Calculated properties

Crystal, Space group, System, Theory, EA [eV]
NiSe₂, -, sheet, LDA, 5.06
CuBiSF2, Cmcm, "(110) surface, 11.0 Å film", r2SCAN+SOC, 3.65
Rb₂K₂BeAs₂ (11-20), R-3m, 14.2-Å-thick slab, PBEsol, 2.30
InBiS, -, sheet, PBEsol, 3.60
W2Mo3S10, Cm, "sheet, 1 layer", rVV10, 4.35
GaTaO₄ (1 1 0), I4₁md, 11.6-Å-thick slab, LDA, 5.69
Ra₂AsI (11-20), R-3m, 7.4-Å-thick slab, r²SCAN, 2.31
RbAgO₂ (1 0 0), C2/c, 9.8-Å-thick slab, vdW-DF-C09, 4.45